Calculated properties

Compound, Symmetry, Theory, Remark, Formation enthalpy [eV atom⁻¹]
Nb2CuAl3, R-3m, LDA, doubtful: it includes the strain energy of another functional's geometry, -0.4
HgPb₃SSe₃, "Pm, monoclinic", LDA, doubtful: it includes the strain energy of another functional's geometry, -0.3
Ga₆Os₆Mn, "Immm, orthorhombic", PBEsol, doubtful: it relaxed to a cell whose proportions differ from the given one's by over 8%, 0.3
IrVGe, "P4̄2m, tetragonal", GAM, -, 0.1
InGaAl2Sb4, P222, HSE06, doubtful: it includes the strain energy of another functional's geometry, 0.0
ordered Cs₀.₅K₀.₅GeAs, "P3m1, trigonal", LDA, doubtful: it includes the strain energy of another functional's geometry, -0.3
SnZnRb₂Te₄, "I4̄2m, tetragonal", LDA, doubtful: it includes the strain energy of another functional's geometry, -0.6
YScAsSb, "R3m, rhombohedral", r²SCAN, -, -1.5
Fe3As, Pm-3m, HSE06, -, -0.2
Mg₂Hg₄SeTe₅, "Cm, monoclinic", PET-OMAD-S (machine-learned potential), -, -0.4
HfSi₃O₈, "C2/m, monoclinic", AM05, doubtful: it includes the strain energy of another functional's geometry, -2.9
MnAg5, Cmmm, LDA, doubtful: it includes the strain energy of another functional's geometry, 0.2
Ag₃Ge, "Pm3̄m, cubic", SOGGA11, doubtful: it includes the strain energy of another functional's geometry, 0.1
YMnCuP2, I-4m2, r²SCAN, not the ground state; doubtful: it relaxed to a cell whose proportions differ from the given one's by over 8%, -0.8
AlIn₅N₃As₃, "P3m1, trigonal", HSE06, doubtful: it includes the strain energy of another functional's geometry, 0.1
Mg5ZnSTe5, P3m1, r²SCAN, -, -1.0